## VO (Cm)
r2SCAN+U results
energy of formation: -2.1 eV/atom
measured: VO (Fm-3m): formation enthalpy = -420 kJ/mol, or -2.2 eV/atom (298 K)